First-principles data

Formula	Symmetry	Case	Functional	Remark	Result
Ti(CH3)Cl3* -> Ti(CH3)Cl2* + Cl* on γ-TiAl(110) with Al termination	-	-	optB88-vdW//rev-vdW-DF2	this method puts whole depositions too far uphill	energy change of the surface reaction, each species adsorbed on its own 0.48 eV
amorphous InGaZnO4 of low density (4.75 g/cm³)	-	In atom (bonded to 4 O at 2.00 to 2.12 Å), defect-free, quenched sample 6	DFT-r2SCAN	such values missed their lab check, which had only other elements; a learned potential made the glass	¹¹⁵In quadrupolar coupling constant C_Q -250 MHz; electric field gradient asymmetry parameter 0.78
CoSi2	Fm-3m	free-standing 3.07 nm thick (111) film, 30 atomic layers, both faces Si-terminated and cut 0.77 Å above the next Co layer, with 8.2 H atoms/nm² adsorbed in an ordered layer on the top face, 300 K, current along [10-1]	DFT-r2SCAN	not checked against measurements	ballistic conductance per unit width 27.4 G₀/nm; area-normalized ballistic conductance 0.693 ×10¹⁵ S/m²; ballistic conductance per area normalized to the bulk value 0.868; σ/σ_bulk (same constant τ) 0.726; ballistic conductance normalized to the clean-film value in the same crystallographic direction 0.916
H-passivated Si(111) surface with one H bonded to each top-layer Si	-	band of the Si-H stretch of SiH bonded to three Si (the lower in wavenumber of 2 such; 2 modes per cell) at the reacting site after the step Si-H* + Hf(NEtMe)4 → Si-Hf(NEtMe)3* + HNEtMe, lateral cell size 1.2 nm²	DFT-PBEsol	not checked against measurements; the product may have lower forms	per-cell infrared absorption intensity for light polarized normal to the surface 17 km/mol
gas-phase EI fragmentation CH2CN + e⁻ → [CHCN]⁺ + H + 2e⁻	-	parent molecule: cyanomethyl radical	ωB97M-V//ωB97X-D3(BJ)	not checked against measurements	0 K thermochemical threshold energy 15.01 eV
hydroxylated α-Al2O3(0001), with 15.3 bridging OH per nm²	-	O atom (bonded to O of the surface; accepting 2 H bonds from O) of adsorbed atomic O, coverage 0.73 per nm²	r²SCAN+rVV10	-	bond length from adsorbate O to surface O 1.48 Å; shortest HB length rHB (H to acceptor, accepted from O–H) 1.82 Å; Δz above the uppermost heavy atom of the adsorbate-free surface 1.4 Å
N on O's site in amorphous In-Ga-Zn oxide (In:Ga:Zn = 1:3:2)	-	at an O site originally bonded to Ga at 1.86 Å, Ga at 1.89 Å, In at 2.19 Å	DD-PBE0	a learned potential made the glass; not checked against measurements, and a related check on crystals missed; a single hole may be bound too weakly; one site in one model; includes a lasting rearrangement of the glass	effective two-electron correlation energy (U_eff) -0.91 eV
amorphous mixed oxide of indium, gallium and zinc in the atomic proportions 4:1:1	-	O atom (neighbours Ga at 1.80 Å (which has 4 O), In at 2.13 Å (6 O), In at 2.14 Å (6 O)), defect-free, melt-quenched sample 4, broadened by 1 eV, energy scale aligned to the experimental peak of ZnO	LAK with a full core hole on r²SCAN geometries	not checked against measurements; a learned potential made the glass	X-ray absorption cross-section σ at O K-edge peak 1 of 2 1.17 Mb; σ_abs at O K-edge peak 2 of 2 0.91 Mb
a-TiO2 slab with 4.1 surface OH per nm²	-	HfCl4 adsorbed on a full inhibitor layer of trimethoxy(propyl)silane (bound by Si(nPr)(OMe)3 + H* → SiC5H13O2* + CH4O; 2.0 per nm²), 10 Pa gas pressure, 1.46 nm² cell	transition-state theory on optB88-vdW//r²SCAN+rVV10	not checked against measurements; it binds more strongly between the inhibitors; one patch of a glass that a learned potential made; with estimated vibrations	log₁₀ of the equilibrium fractional surface coverage of the undissociated molecule at 250 °C, reactions excluded -1.1
Al(iPr-amd)(CH3)2 adsorbed on Cu(111)	-	iPr-amd: N,N'-diisopropylacetamidinate	rev-vdW-DF2	this method missed its lab check on binding energies	ΔG_ads (harmonic approximation, 200 °C, 10 Pa) 0.49 eV; ΔG_ads (harmonic approximation, 300 °C, 10 Pa) 0.78 eV; ΔG_ads (harmonic approximation, 400 °C, 10 Pa) 1.07 eV
ring-closed CH2CH2CH2CH2CH2 adsorbed on the aluminum-terminated (110) face of Al3Ti	-	-	optB88-vdW//rev-vdW-DF2	the same calculation in rev-vdW-DF2 missed its lab check on binding energies	ΔG_ads (harmonic approximation, 200 °C, 10 Pa) 0.67 eV; ΔG_ads (harmonic approximation, 300 °C, 10 Pa) 0.90 eV; ΔG_ads (harmonic approximation, 400 °C, 10 Pa) 1.12 eV
wurtzite AlN co-doped with 12.5% Mg and 12.5% Hf on the cation sublattice, with the dopants filling adjacent basal planes one after another	-	fully relaxed Al36Mg6Hf6N48 supercell	r²SCAN+rVV10	-	low-frequency dielectric constant for E ⊥ c, clamped cell 8.73; ε33^S (static) 9.68
sinoite (Si2N2O)	-	complex of a silicon vacancy and an oxygen-on-nitrogen antisite defect, charge 0, spin 1/2, about C1 symmetry, nucleus: O with 2 Si at 1.62 to 1.64 Å, 2.73 Å from the atom with the most spin	DFT-HSE06	-	¹⁷O principal hyperfine coupling constant (smallest in magnitude) -12.2 MHz; ¹⁷O HFC principal value Aii (second largest in magnitude) -12.4 MHz; largest-magnitude principal value of the ¹⁷O hyperfine tensor -19.6 MHz; core-polarization contribution to the ¹⁷O isotropic hyperfine coupling constant 1.49 MHz
unsupported 4-cation-layer (101) slab cleaved from ferroelectric o-HfO2 (Pca21)	-	uncapped clean surfaces, c-axis polar	HSE06 on r²SCAN+rVV10 geometries	not checked against measurements	bulk energy difference ΔE, parent phase minus monoclinic (P21/c) phase 72.4 meV per cation; vacuum level difference between the polar faces (positive minus negative) -1.20 eV
a-Ga-Zn-O (cation ratio Ga:Zn = 2:1)	-	O atom (bonded to 2 Ga and 1 Zn; 2.75 Å from the defect) at an O vacancy holding one H (charge +1; as H on metal; the missing O was bonded to 3 Ga; nearest metals Ga at 1.9 Å, Ga at 2.4 Å, Ga at 2.6 Å, Ga at 3.0 Å and Zn at 3.3 Å)	HSE06 on r²SCAN geometries	such values missed their lab check; a learned potential made the glass; includes a lasting rearrangement of the glass	¹⁷O NMR quadrupolar coupling parameter C_Q 4.61 MHz
SiH3CH3 on the (110) surface of tungsten	-	-	RPBE//rev-vdW-DF2	the same calculation in rev-vdW-DF2 missed its lab check on binding energies	ΔG_ads (harmonic approximation, 200 °C, 10 Pa) -0.97 eV; ΔG_ads (harmonic approximation, 300 °C, 10 Pa) -0.72 eV; ΔG_ads (harmonic approximation, 400 °C, 10 Pa) -0.48 eV
clean NiAl(110)	-	Si atom (bonded to O and 3 C) of intact adsorbed SiMe3(OMe), coverage = 1.08/nm2	r²SCAN on r²SCAN+rVV10 geometries	the hole is probably overscreened in this small cell	q_Bader(Si) with the core hole (hole charge included) 2.15 e; increase in the adsorbate's Bader electron population with the core hole (an overestimate of the charge transfer) 0.36
the reaction cyclo[C(CHCH3)CHCHCHCH]* → cyclo[C(CHCH2)CHCHCHCH]* + H* on Ir(211)	-	-	r²SCAN+rVV10//rev-vdW-DF2	the same calculation in rev-vdW-DF2 missed its lab check	Ea from the adsorbed reactant 0.36 eV; TS energy vs. gas-phase reactant -4.17 eV
transition state for F diffusion into Al(111)	-	F coverage 2.0 atoms/nm², between the most stable surface site and the most stable subsurface site up to 2.15 Å deep	rev-vdW-DF2	-	Δr_max (host atoms) 0.33 Å; elastic strain energy stored in the host lattice 0.65 eV
atomic Cl adsorbed on fluorinated bixbyite Y2O3(111), with 9.3 F per nm²	-	adsorbate loading of 0.52 per nm²	r²SCAN+rVV10	a self-trapped state could be lower; the gap nearly closes, so it's sensitive to the cell and method; one of several forms of this termination	net charge of the adsorbed species by Bader partitioning -0.67 e; VL shift upon adsorption 1.11 eV; unsigned net spin moment of the adsorbate by Hirshfeld population analysis 0.13 Bohr magnetons
gas-phase dissociative ionization e⁻ + HfCl4(thf) → HfCl3(thf) + Cl⁺ + 2 e⁻	-	thf: tetrahydrofuran	ωB97M-V//ωB97X-D3(BJ)	not checked against measurements	0 K thermochemical threshold energy 18.16 eV
gas-phase dissociation GaCpCl2 → GaCl2 + Cp	-	-	B2GP-PLYP-D3(BJ)//ωB97X-D3(BJ)	not checked against measurements	dissociation energy at 0 K 2.75 eV
near-interfacial V_O in model 2 of an amorphous SiO2/InGaZnO4 bilayer, both layers amorphous	-	layer: amorphous InGaZnO4, distance from interface 1: 0.5 Å, bonded atoms: 1 In + 1 Si + 1 Zn	DFT-r2SCAN	one site in one model; shallow levels aren't counted; includes a wider rearrangement of the stack; a lower structure may be missing	most stable charge state over the full EF range of the a-InGaZnO4 bandgap 2 e
V3CP	No. 63	r2SCAN cell and atomic positions, with b > c > a	r²SCAN + Boltzmann transport with a constant relaxation time	this method missed its lab check on Hall coefficients for a constant mean free path; so anisotropic that a polycrystal's value can lie far from the mean	normal Hall coefficient at 295 K (low field along a, negative for n-type conduction) -4.28 ×10⁻¹⁰ m³/C; weak-field ordinary Hall coefficient at 295 K with the magnetic field along the b axis -1.81 ×10⁻¹⁰ m³/C; normal Hall coefficient at 295 K in a weak magnetic field parallel to c (negative for n-type conduction) -1.67 ×10⁻¹⁰ m³/C; orientationally averaged weak-field ordinary Hall coefficient at 295 K -2.59 ×10⁻¹⁰ m³/C
amorphous SiO2 slab terminated with OH at an areal density of 4.1 nm⁻²	-	etch step (*O)3Si(OH) + H2O(g) + NH3(g) → (*O)2Si(OH)2 + *OH + NH3(g) (H2O breaking the Si-O back bond, with NH3 as the proton's relay), initial d(Si-O) = 1.59, 1.62, 1.64, 1.65 Å at the reacting Si, 1.62 Å bond broken, cell area 1.45 nm²	HSE06-D3(BJ)//r²SCAN+rVV10	r2SCAN+rVV10 missed its lab check on barriers; one patch of a glass that a learned potential made; one site of one small amorphous model; the saddle covers only part of the step; the surface is metastable, as it has a lower form	E_act (adsorbed reactants → TS) 1.14 eV; TS energy relative to isolated reactants -0.43 eV; reverse barrier height measured from the adsorbed product state 0.16 eV
bare Ru(0001) surface	-	O atom (bonded to C and Al, and to Ru of the surface) of intact adsorbed AlMe2(OiPr), coverage = 0.99/nm2	PBEsol ΔSCF on r²SCAN+rVV10 geometries	not checked against measurements; at best metastable, as a reacted form is lower	core-level O 1s binding-energy shift (relative to O bonded to C and Al in gaseous AlMe2(OiPr), after adding the adsorbate-free surface's work function) -0.24 eV
gas-phase dissociative ionization e⁻ + RhCp(CO)(PMe3) → RhCp(CO) + PMe3⁺ + 2 e⁻	-	-	PBE0-D3(BJ)//ωB97X-D3(BJ)	not checked against measurements; a ground state's spin is unsure	0 K thermochemical threshold energy 10.22 eV
HfSiO4 layer on the (001) surface of silicon	-	O atom (bonded to 2 Si at 1.62 to 1.63 Å with an angle of 124°; 3.0 Å into the amorphous HfSiO4 from the interface) in a stack	r²SCAN ΔSCF on HSE06 geometries	atoms' shifts narrowly missed their lab check; one small model of the interface	O 1s BE shift (reference: mean peak position inside the amorphous HfSiO4 film) 0.57 eV
gas-phase EI fragmentation AlH2 + e⁻ → [AlH]⁺ + H + 2e⁻	-	-	CCSD(T)//ωB97X-D3(BJ)	not checked against measurements	0 K thermochemical threshold energy 10.32 eV
gas-phase dissociation TaCl5(SMe2)⁺ (in loosely held pieces) → TaCl5 + Me2S⁺	-	-	ωB97M-V//ωB97X-D3(BJ)	not checked against measurements; DFT may falsely share the charge between the ion's pieces	ΔE_diss(0 K) 0.57 eV
ScAl7N8	Cm	Ba on Sc's site, an ordered alloy	DFT-HSE06	the host's gap may be too narrow; not checked against measurements	trap level Et − Ev (2+/+) 0.67 eV; trap depth Ec − Et (2+/+) 4.70 eV; trap level Et − Ev (+/0) 1.25 eV; donor ionization energy (+/0) 4.12 eV; acceptor ionization energy (0/-) 1.89 eV; trap depth Ec − Et (0/-) 3.49 eV
hydrogenated amorphous silicon carbonitride (a-SiCN:H, 39 at.% H, Si36N22C28H54 cell)	-	one HCl molecule	rev-vdW-DF2 on r²SCAN+rVV10 geometries	not checked against measurements; the glass is a bond-switching model; for the intact gas, which may also react with the glass; in some cells what the saddle joins is unconfirmed, or the top is approximate, as no saddle converged, or the gas reacts beyond the saddle, or one of the path's saddles is unconfirmed, so the barrier may be too low	overall permeation barrier along the optimal minimum-energy path (MEP) through the glass, referenced to the isolated gas species (5-cell median) 0.74 eV; median of ETS − E_min for diffusion over 5 cells (TS: highest point of the easiest path through the glass, min: lowest-energy site) 1.08 eV